Computed values

reaction Ru(CH3)Cp(CO)2* + O* → Ru(CH3)(CO)2* + cyclo[CH(O)CHCHCHCH]* on Ru(0001) by r2SCAN+rVV10//rev-vdW-DF2 (remark: this method puts whole depositions too far uphill) -> reaction energy (each species adsorbed separately) 0.55 eV
dissociation of adsorbed SiH₃OC(CH₃)(CHC(CH₃)(O)) into adsorbed SiH₂OC(CH₃)(CHC(CH₃)(O)) and an adsorbed H atom on the (111) surface of Pt by optB88-vdW//rev-vdW-DF2 (remark: not checked against measurements; a lower, chelated state may have been missed) -> reaction energy (each species adsorbed separately) -1.76 eV
CCCCC* fragmentation step giving CCC* + C2* on an Mo(110) slab by r2SCAN+rVV10//rev-vdW-DF2 (remark: not checked against measurements) -> reaction energy (each species adsorbed separately) -0.92 eV
non-crystalline SiO₂ with 4.1 surface OH groups per square nanometer, reaction OH* + APTES → C9H22NO3Si* + H2O (APTES = (3-aminopropyl)triethoxysilane), 1.45 nm² cell by optB88-vdW//r2SCAN+rVV10 (remark: not checked against measurements; one patch of a glass that a learned potential made; the slab has a lower form) -> reaction energy (from the separated reactants to the adsorbed products) -1.50 eV, reaction energy (from the separated reactants to the separated products) -0.56 eV, desorption energy of the gaseous product 0.94 eV